Calculated properties

baddeleyite (ZrO2), C interstitial defect, total magnetic moment 1 μB for q = -1 and 0 μB for q = -2, metastable configuration at q = -1 by HISS (remark: one charge is never the lowest (negative U); the host also self-traps holes; such barriers missed their lab check, and real ones can be far lower) → Marcus activation energy for hole capture by the defect in charge state -2 1.52 eV
cubic NbC [Fm-3m], tensile loading in the [111] direction, uniaxial stress state by DFT-PBEsol (remark: past the first instability in r2SCAN) → true stress at 12.5% elongation 49.4 GPa, true stress at 15% elongation 56.9 GPa, true stress at 17.5% elongation 63.4 GPa, true stress at 20% elongation 68.4 GPa, true stress at 22.5% elongation 71.9 GPa, true stress at 25% elongation 74.4 GPa
orthorhombic MoN [Pnma], Sn dissolved, rich limits from the elemental reference phases or the onset of spontaneous vacancy formation, neglecting secondary compound phases by optB86b-vdW on r²SCAN geometries (remark: not checked against measurements; the perfect host can distort, which makes this less sure; this route is in doubt) → activation energy for interstitial diffusion at equilibrium under Mo-rich conditions, referenced to the most stable site 9.59 eV, activation energy for interstitial diffusion at equilibrium under N-rich conditions, referenced to the most stable site 10.67 eV
Ga/P-substituted TiO2 with the α-PbO2 crystal structure (1 Ti-site Ga and 1 Ti-site P per 8 f.u.), most stable arrangement identified, cell fully relaxed at 0 GPa by r²SCAN+rVV10 (remark: this method missed its lab check; these methods wrongly put other TiO2 phases below rutile; the α-PbO2-type cell's phonons weren't tested) → energy relative to rutile -4.4 meV per formula unit
Y2O3(111) (bixbyite, clean surface), surface Y atom (bonded to 5 O, and to O of the adsorbate; 0.8 Å below the adsorbate-free surface's top heavy atom) beside reacted acetylacetone (enol) (split into C5H7O2 (on Y) and H (on O)), coverage 0.52 × 10¹⁴ cm⁻² by r²SCAN ΔSCF on r²SCAN+rVV10 geometries (remark: its lab check passed, but had no case like this; other products may be lower; less sure for a transition metal in a compound) → ΔEB(Y 3d5/2) relative to the substrate line 0.35 eV, initial-state contribution to the Y 3d5/2 core-level shift relative to the substrate peak 0.24 eV, final-state (screening) contribution to the Y 3d5/2 binding energy shift from the substrate line 0.11 eV
θ-Al2O3, O vacancy complexed with an O vacancy, charge +1, spin 1/2, on the O site with 3 Al at a mean 1.83 Å and the O site with 3 Al at a mean 1.79 Å, about C1 symmetry, nucleus: Al with 3 O at 1.77 to 1.82 Å, 2.62 Å from the atom with the most spin by PBEsol on HSE06 geometries (remark: this charge is never the stable one) → ²⁷Al quadrupolar coupling constant 9.58 MHz, spin-up minus spin-down electron count in the atom's Voronoi cell 0.085 electrons
C [Fd-3m], Be on C's site next to Si on C's site, charge -1, spin 1/2, about C3v symmetry, nucleus: C with 3 C at 1.51 to 1.53 Å and 1 Be at 1.61 Å, 2.51 Å from the atom with the most spin, mean of 3 alike by DD-PBE0 on HSE06 geometries → isotropic ¹³C hyperfine coupling constant 17.2 MHz, dipolar part of the ¹³C hyperfine interaction, (A∥ − A_iso)/2 7.65 MHz, spin-up minus spin-down electron count in the atom's Voronoi cell 0.061 electrons
hexagonal TaN [P-6m2], isolated 0.72 nm thick (0001) slab, thickness 5 atomic layers, two Ta-terminated surfaces, plus an ordered top-side H adlayer, areal density 6.7 at./nm², T = 300 K, I ∥ [1-100] by DFT-r2SCAN (remark: not checked against measurements; magnetic here, unlike the bulk, perhaps spuriously; functionals differ widely on its moments; not relaxed again in its lowest spin state; another spin state competes) → ballistic electrical conductance per unit transverse length 4.06 G₀/nm, Sharvin conductance per unit cross section GSh/A 0.435 ×10¹⁵ S/m², ballistic G/A as a fraction of the bulk value 12.2, conductivity normalised by its bulk value at the same constant τ 10.9, percentage of ballistic conductance carried by majority-spin electrons 29 %, G_bal/G_bal,clean along the same crystal direction 0.683